1. oxygen vacancy near the a-SiO2/a-InGaZnO4 interface (model 2), layer: amorphous SiO2, distance from interface 1: 0.4 Å, bonded atoms: 2 In + 1 Si: TASK (remark: one site in one model; a metastable level in HSE06; includes a wider rearrangement of the stack; the same calculation in HSE06 missed its lab check) E(+2/+1) − E_V, with E_V of amorphous InGaZnO4 1.00 eV, E(+1/0) − E_V, with E_V of amorphous InGaZnO4 0.63 eV
2. oxygen vacancy near the a-Al2O3/a-InGaZnO4 interface, distance to interface 2 = 6.6 Å, in a-InGaZnO4, nearest neighbors 2 × Ga, 1 × In, 1 × Zn: HISS (remark: one site in one model; a metastable level in HSE06; the glass itself may hold the carrier; includes a wider rearrangement of the stack; not converged with the cell's size; the same calculation in HSE06 missed its lab check) E(+1/0) − E_V, with E_V of amorphous InGaZnO4 2.84 eV